First-principles data

According to PBE0, Sc on the Zr site neighboring Y on the Zr site (Sc_Zr–Y_Zr) in monoclinic ZrO2 (space group P21/c) has a binding energy (Sc_Zr (q = -1) + Y_Zr (q = -1) ⇌ (Sc_Zr-Y_Zr) (q = -2), positive means attraction) of -0.14 eV.
At the DFT (r2SCAN) level, N on the O site neighboring an interstitial Li atom (N_O–Li_i) in monoclinic HfO2 shows a binding energy (N_O (q = +2) + Li_i (q = +1) ⇌ (N_O-Li_i) (q = +3), positive means attraction) of -0.45 eV, a binding energy (N_O (q = +1) + Li_i (q = +1) ⇌ (N_O-Li_i) (q = +2), positive means attraction) of -0.10 eV and a binding energy (N_O (q = -1) + Li_i (q = +1) ⇌ (N_O-Li_i) (q = 0), positive means attraction) of 0.35 eV.